{"formula": "K2TlBiCl6", "sg": "#14", "xc": "HSE06", "theoretical lowest direct bandgap [eV]": 3.67}
{"formula": "Al5C3N", "sg": "#166", "case": "nonmagnetic calculation", "xc": "r²SCAN", "theoretical lowest direct bandgap [eV]": 0.98}
{"formula": "SnGe4Te5", "sg": "#160", "xc": "GGA-PBE", "theoretical lowest direct bandgap [eV]": 0.68}
{"formula": "ScP5", "sg": "P21/m", "xc": "HSE06", "theoretical lowest direct bandgap [eV]": 1.20}